Simulation summary

gas-phase dissociative ionization e⁻ + ZnMe(NCO) → Zn(NCO) + CH3⁺ + 2 e⁻ by B2GP-PLYP-D3(BJ)//ωB97X-D3(BJ) (remark: not checked against measurements) -> 0 K thermochemical limit for the reaction 13.03 eV